First-principles data

When FrTaB2O6 (Pmn21) is calculated with r2SCAN meta-GGA, the E_f is -2.77 eV atom⁻¹. We ran DD-r2SCANH with spin-orbit coupling on LiLuO2 (I4_1/amd) and found that its DD-r²SCANH direct–fundamental gap difference Eg,dir − Eg is 0.00 eV.